Calculated properties

Within HSE06, BaLaCuS3 [Pnma] is found to have a calculated least direct gap of 1.92 eV and a calculated band gap with spin-orbit coupling of 1.92 eV.

The (131) surface of Fe5Pd [Cmmm] was studied in r2SCAN, where its surface energy equals 2.17 J/m².